With r2SCAN+rVV10, we obtain for Sr2Pd2In (space group C2/c, #15) a DOS near E_F (about ±0.4 eV) of 0.435 states/eV per atom. With MACE-MPA-0 (machine-learned potential), we obtain for the (001) surface of cubic NiP2 (space group Pa-3) (5.4 Å film) a surface energy of 0.9 J/m^2. With PBEsol, we obtain for In2PSb (space group P3m1, #156) a V/N of 30 Å³ per atom. With PBE, we obtain for Ti4Ni4PtGeSi2 (space group Pm, #6) a mean bond length at the Ge site for 9-fold coordination of 2.553 Å and a mean bond length at the Pt site for 9-fold coordination of 2.580 Å. Calculations on Cu5Zn2 (space group C2/m, #12) with PBEsol yield a calculated energy gap of 0.0 eV. With PBE, we obtain for CoWP (space group Pnma, #62) an a-axis lattice constant of 5.789 Å, a lattice constant b of 3.754 Å, a length of lattice vector c of 6.744 Å, a ρ_calc of 12.41 g/cm3, a mean NN distance of 2.252 Å and a shortest interatomic contact of 2.186 Å. Experimentally, Si3N4 (amorphous) has a band gap of 5.0 eV (298 K). Calculations on willemite-II silicon nitride with HSE06 yield a calculated largest E_g near the Fermi energy of 5.525 eV and a calculated energy gap between occupied and unoccupied states of 5.525 eV. With PBEsol, we obtain for an In(Ge) center in SiGeN2O (space group P21, #4) (1 in 6) a total magnetization of the cell of 1 μ_B and a highest spin magnetic moment among all atomic sites of 0.270 μ_B. Calculations on the GeSi5 (11-20) surface (space group P3m1, #156) (7.7 Å film, hydrogen-capped) with PBEsol yield a film thickness t between the outermost non-hydrogen atom centers of 5.841 Å and a minimum interatomic distance excluding H atoms of 2.339 Å. Calculations on Sb4SeTe5 (space group Cm, #8) with PBEsol yield a shortest interatomic contact of 2.788 Å. With PBEsol, we obtain for the (100) surface of Si2CGe (space group Pmn21) (6.8 Å film) an IP of 4.9 eV. With PET-OMat-S (machine-learned potential), we obtain for Hf2S2SeTe (space group Pm, #6) (remark: doubtful: it includes the strain energy of another functional's geometry) a formation energy of -1.3 eV atom⁻¹.